Computed values

- monoclinic Ba6SnTe3I2 (space group C2/m, No. 12): r2SCAN+rVV10 E_hull 4 meV per atom, cohesive energy per atom 4.05 eV per atom, D_calc 4.95 g/cm³, ΔEf with SOC -1.776 eV per atom